DFT (r2SCAN) run on IrRh3 in Pmmm, point defect Ir_Rh (q = 0) (next to 2 Ir and 10 Rh), supercell size: 32 atoms finished: mean outward relaxation of the nearest neighbours around the defect = -0.004 Å, maximum displacement of a host atom from its unrelaxed position = 0.007 Å
DFT (r2SCAN) run on ZrPdIn2 in P4/mmm, point defect In_Pd (q = 0), supercell size: 32 atoms finished: mean outward relaxation of the nearest neighbours around the defect = 0.116 Å, maximum displacement of a host atom from its unrelaxed position = 0.116 Å
DFT (r2SCAN) run on Fe2CoAl4 in I4/mmm, point defect v_Fe (q = 0), supercell size: 28 atoms finished: mean outward relaxation of the nearest neighbours around the defect = 0.010 Å, maximum displacement of a host atom from its unrelaxed position = 0.055 Å
hybrid DFT (HSE06) run on K2NaGaI4 in P2/m, point defect Ga_I (q = 0) (next to 2 Ga, 3 K and 1 Na), supercell size: 32 atoms finished: mean outward relaxation of the nearest neighbours around the defect = -0.096 Å, maximum displacement of a host atom from its unrelaxed position = 0.525 Å
DFT (r2SCAN) run on Pd3Te8 in R-3, point defect Te_Pd (q = 0), supercell size: 33 atoms finished: mean outward relaxation of the nearest neighbours around the defect = 0.277 Å, maximum displacement of a host atom from its unrelaxed position = 0.336 Å
hybrid DFT (HSE06) run on ordered Sn0.5Si2.5N4 in Pm, point defect v_Si (q = 0) (site 2 of 5), supercell size: 28 atoms finished: mean outward relaxation of the nearest neighbours around the defect = -0.045 Å, maximum displacement of a host atom from its unrelaxed position = 1.503 Å
DFT (r2SCAN) run on YSc3Al2N6 in P2/m, neutral Y-on-Sc antisite (site 2 of 2), 24-atom cell finished: mean outward relaxation of the nearest neighbours around the defect = 0.072 Å, maximum displacement of a host atom from its unrelaxed position = 0.092 Å
DFT (r2SCAN) run on ordered Hf0.5Zr0.5Al2 in F-43m, point defect v_Hf (q = 0), supercell size: 24 atoms finished: mean outward relaxation of the nearest neighbours around the defect = 0.016 Å, maximum displacement of a host atom from its unrelaxed position = 0.066 Å